| Formula | Space group | Case | Method | Remark | Result |
|---|---|---|---|---|---|
| dissociative electron attachment to gas-phase PH₂F yielding H⁻ and PHF | - | - | PBE0-D3(BJ)//ωB97X-D3(BJ) | not checked against measurements | 0 K thermochemical limit for the reaction 2.59 eV |
| gas-phase dissociative electron attachment e⁻ + InMe3(C2H4) → InMe2(C2H4)⁻ + CH3 | - | - | CCSD(T)//ωB97X-D3(BJ) | not checked against measurements | 0 K thermochemical limit for the reaction 1.75 eV |
| InN | P63mc | I1 stacking fault on (0001), with 10×10²⁰ free holes per cm³ | r2SCAN | - | normal displacement across the fault (positive for expansion) 0.019 angstrom |
| the reaction CH3C(CH2)OH* → CH3C(CH)OH* + H* on Ru/Si-terminated CsCl-type RuSi(110) | - | - | harmonic transition-state theory on optB88-vdW//rev-vdW-DF2 | the same calculation in rev-vdW-DF2 missed its lab check on barriers | log10 of the forward rate constant in s⁻¹ at 200 °C 2.0; log10 of the forward rate constant in s⁻¹ at 300 °C 3.7; log10 of the forward rate constant in s⁻¹ at 400 °C 5.0; base-10 logarithm of the per-site reverse rate constant in s⁻¹ at 300 °C and unit coverages 7.0; log10 of the reactive sticking coefficient at 300 °C -5.6 |
| breaking of the Zr-O bond in a cluster model of ZrO₂, Zr(OH)₃-OZr(OH)₃, on reaction with HF₂⁻ in the aqueous phase | - | 3 extra explicit H2O, [etchant] = 1 M, incoming ligand coordinates to the metal first | ωB97M-V/SMD//B3LYP-D4 | this method missed its lab check; includes the metal's uptake of water; the metal may hold too few waters; forms with a further bridge, which can be much lower, were left out | electronic energy of the third intermediate relative to the separated reactants (with the bond whole and a new group other than water on the metal) -216.2 kJ/mol; electronic energy of the fourth transition state relative to the separated reactants (2 H transfers) -154.5 kJ/mol; electronic energy of the fourth intermediate relative to the separated reactants (with the bond whole and a new group other than water on the metal) -177.0 kJ/mol; ΔEel(TS5, Zr–O cleavage) vs. separated reactants -155.6 kJ/mol; relative electronic energy of the product complex (separated reactants set to zero) -186.0 kJ/mol |
| Si substituting for one Ta atom at a depth of 2.2 Å in Ta(110) | - | - | r2SCAN+rVV10 on rescaled rev-vdW-DF2 geometries | the same calculation in rev-vdW-DF2 missed its lab check on pure metals | substitution energy E_sub (Si on the Ta site, elemental solid reference states) -0.37 eV; energy of segregation from the corresponding site 4.6 Å deep to this site (negative if favorable) 0.27 eV |
| TiSi₂ (titanium disilicide) | #70 | substitutional Ni impurity at the Si site (Ni_Si), lattice parameters ordered a < b < c | PBEsol | not checked against measurements | E_f − E_f,min for Ni sites, Ti-rich limit bounded by zero native defect formation energy 0.00 eV; E_f − E_f,min for Ni sites, Si-rich limit bounded by zero native defect formation energy 3.53 eV; defect formation energy relative to the lowest-energy Ni site, with chemical potentials halfway between their extremes 0.88 eV |
| SiClI₃* on Si-terminated HfSi(210) (cell axes b < c < a) | - | - | r2SCAN+rVV10//rev-vdW-DF2 | the same calculation in rev-vdW-DF2 missed its lab check; an adsorbate has partly split; a pose with a barely broken bond is lower; some starts fell apart, so it may be short-lived | adsorption energy E_ads (negative = bound) -2.85 eV; E_form using HCl, SiH₄, HI and H₂ gases as references -5.71 eV |